First-principles data

HSE06 run on CsCN in Pmmn (remark: doubtful) finished: hole effective mass (harmonic mean over directions) = 2.302 m0
BEEF-vdW run on BAl₃P₃As in Pmm2 finished: hole effective mass (harmonic mean over directions) = 0.326 m0
PBEsol run on SrCaNCl in P6̄m2 (remark: doubtful) finished: hole effective mass (harmonic mean over directions) = 2.676 m0
mBEEF run on In4AlP5 in Imm2 (remark: doubtful: the cell isn't fully relaxed) finished: hole effective mass (harmonic mean over directions) = 0.254 m0
r2SCAN run on CaCd₇O₈ in P3m1 finished: hole effective mass (harmonic mean over directions) = 0.426 m0, Hill-averaged shear modulus G_H = 14.66 GPa, E_Hill = 41.76 GPa, C11 = 138.7 GPa, C12 = 106.8 GPa
HSE06 run on Rb₂GaScO₄ in P2/m (remark: doubtful) finished: hole effective mass (harmonic mean over directions) = 1.247 m0
r2SCAN run on HgZnSSe in R3m finished: hole effective mass (harmonic mean over directions) = 0.175 m0
r2SCAN+D3(BJ)-ATM run on Sr₄PBiO in I4mm (remark: doubtful) finished: hole effective mass (harmonic mean over directions) = 0.362 m0
PBEsol run on Zn3Mg3Se5Te in P3m1 finished: hole effective mass (harmonic mean over directions) = 0.420 m0, Hill-averaged shear modulus G_H = 18.97 GPa, E_Hill = 50.72 GPa, C11 = 82.02 GPa, C12 = 37.09 GPa
r2SCAN run on Ga2Al5As5P2 in R3m finished: hole effective mass (harmonic mean over directions) = 0.262 m0
mTASK run on B₂CTe in I4̄2d finished: hole effective mass (harmonic mean over directions) = 0.333 m0
r2SCAN run on Mg₅SSe₃Te in R3m finished: hole effective mass (harmonic mean over directions) = 0.521 m0
PBEsol run on BeCd₃Se₄ in I4̄2m finished: hole effective mass (harmonic mean over directions) = 0.232 m0, Hill-averaged shear modulus G_H = 21.12 GPa, E_Hill = 56.49 GPa, C11 = 76.19 GPa, C12 = 49.00 GPa
r2SCAN+D3(BJ) run on TiAsPS₆ in R3 finished: hole effective mass (harmonic mean over directions) = 1.308 m0, ω_max(Γ) of the simulation cell = 559.9 1/cm, enthalpy of mixing ΔH_mix from the R3 end members TiP₂S₆ and TiAs₂S₆ = 4.351 meV atom⁻¹
r2SCAN run on Al₃InP₃Sb in Pmm2 (remark: doubtful) finished: hole effective mass (harmonic mean over directions) = 0.368 m0
PBEsol run on NaLaLi₂Cl₆ in R3 (remark: doubtful) finished: hole effective mass (harmonic mean over directions) = 1.792 m0
HLE17 run on Mg₂Hg₂ZnSe₅ in R3m finished: hole effective mass (harmonic mean over directions) = 0.331 m0
PBEsol run on Mg₂NBr in R3m finished: hole effective mass (harmonic mean over directions) = 0.766 m0
SG4 run on BaHOI in P63mc finished: hole effective mass (harmonic mean over directions) = 1.079 m0, Hill-averaged shear modulus G_H = 7.92 GPa, E_Hill = 21.63 GPa, C11 = 45.54 GPa, C12 = 22.43 GPa
HSE06 run on Gd5ScTeO12 in P1 (remark: doubtful) finished: hole effective mass (harmonic mean over directions) = 2.031 m0
r2SCAN run on BeInAlSe₄ in I4̄ finished: hole effective mass (harmonic mean over directions) = 0.450 m0, Hill-averaged shear modulus G_H = 26.95 GPa, E_Hill = 67.80 GPa, C11 = 68.94 GPa, C12 = 32.73 GPa, C13 = 36.87 GPa
r2SCAN run on RbGeP in R3m finished: hole effective mass (harmonic mean over directions) = 0.331 m0
r2SCAN+D3(BJ) run on Sc₃In₃Al₂N₈ in P2/m (remark: doubtful) finished: hole effective mass (harmonic mean over directions) = 0.607 m0
PBEsol run on In₇AlP₈ in F4̄3m finished: hole effective mass (harmonic mean over directions) = 0.162 m0, Hill-averaged shear modulus G_H = 33.53 GPa, E_Hill = 86.57 GPa, C11 = 98.23 GPa, C12 = 54.47 GPa